Simulation summary

Al$_{5}$As$_{2}$P$_{3}$ (space group R3m, rhombohedral), under biaxial strain of +2.4% in the (0001) plane, other dimensions fixed; r²SCAN; E$_{strain}$: 15.47 meV per atom; mean in-plane normal stress in the tension-positive convention: 4.593 GPa
AlCo$_{4}$Nb (space group F$\bar{4}$3m, cubic), ε_[001] = -1.5%, uniaxial; MACE-MPA-0 (machine-learned potential); E$_{strain}$: 1.407 meV per atom; uniaxial stress σ (positive in tension): -2.487 GPa
CdPb$_{6}$STe$_{6}$ (space group R3m, rhombohedral), under biaxial strain of +1.5% in the (0001) plane, other dimensions fixed; GFN1-xTB (tight binding); E$_{strain}$: 5.875 meV per atom; mean in-plane normal stress in the tension-positive convention: 1.936 GPa
Ga$_{3}$GdO$_{6}$ (space group R3, rhombohedral), ε_[0001] = +2.4%, uniaxial; PET-OMat-S (machine-learned potential); E$_{strain}$: 3.423 meV per atom; uniaxial stress σ (positive in tension): 4.020 GPa
Ga$_{5}$InSe$_{3}$Te$_{3}$ (space group Cm, monoclinic), ε_[010] = +2%, uniaxial; rVV10; E$_{strain}$: 1.909 meV per atom; uniaxial stress σ (positive in tension): 1.024 GPa
At$_{3}$Ga$_{2}$ (space group I4$_{1}$/amd, tetragonal), (110) biaxial strain, ε = -1.5%; PBEsol; E$_{strain}$: 1.726 meV per atom; mean in-plane normal stress in the tension-positive convention: -0.547 GPa
marcasite-type FeSe2 (space group Pnnm), +1% biaxial strain in the (010) plane; PBEsol; E$_{strain}$: 3.136 meV per atom; mean in-plane normal stress in the tension-positive convention: 3.206 GPa
scheelite zirconium germanate, (001) biaxial strain, ε = -1.5%; rigid-ion Morse (force field); E$_{strain}$: 9.320 meV per atom; mean in-plane normal stress in the tension-positive convention: -9.692 GPa
CuIn3Sb2Te2 (space group P-4m2), -3% uniaxial strain along [100]; PBEsol; E$_{strain}$: 5.033 meV per atom; uniaxial stress σ (positive in tension): -1.693 GPa
2H-tungsten disulfide (space group P6$_{3}$/mmc, hexagonal), +2.25% shear, axes [0001] and [1$\bar{1}$00]; PET-MAD-S 1.6+D3(BJ) (machine-learned potential); E$_{strain}$: 0.424 meV per atom; tangential stress: 0.294 GPa
BiCuOTe (space group P4/nmm, tetragonal), ε_[100] = -0.75%, uniaxial; PET-MAD-S 1.6 (machine-learned potential); E$_{strain}$: 0.338 meV per atom; uniaxial stress σ (positive in tension): -0.737 GPa
Ag$_{2}$NiO$_{4}$Pt (space group P2/m, monoclinic), ε_[010] = -1.5%, uniaxial; BEEF-vdW; E$_{strain}$: 1.832 meV per atom; uniaxial stress σ (positive in tension): -2.864 GPa